Task: estimate the optB88-vdW//r2SCAN+rVV10 result for bis(ethylcyclopentadienyl)ruthenium adsorbed on a full inhibitor layer of (dimethylamino)dimethyl(octyl)silane (bound by SiMe2(nOct)(NMe2) + H* → SiC10H23* + C2H7N; 0.7 per nm²) on methylated amorphous SiO2 (a model of SiOCH), with 2.8 Si-CH3 and 1.4 OH per nm² (1.45 nm² cell) (remark: not checked against measurements; one patch of a glass that a learned potential made; the slab may have a lower form).
Answer: molecular ΔE_ads (negative for binding) -0.93 eV

Task: estimate the rev-vdW-DF2//r2SCAN+rVV10 result for bis(ethylcyclopentadienyl)ruthenium adsorbed on a full inhibitor layer of 1,2-ethanedithiol (bound by ethanedithiol → C2H5S2* + ½ H2; 3.2 per nm²) on clean ruthenium (0001) surface (A = 1.57 nm² per cell) (remark: not checked against measurements).
Answer: molecular ΔE_ads (negative for binding) -0.66 eV

Task: estimate the rev-vdW-DF2//r2SCAN+rVV10 result for dichlorobis(cyclopentadienyl)hafnium adsorbed on a full inhibitor layer of (dimethylamino)trimethylsilane (bound by SiMe3(NMe2) → SiC5H14N* + ½ H2; 2.0 per nm²), less one molecule per cell, on clean tungsten (110) surface (A = 1.48 nm² per cell) (remark: not checked against measurements).
Answer: molecular ΔE_ads (negative for binding) -1.59 eV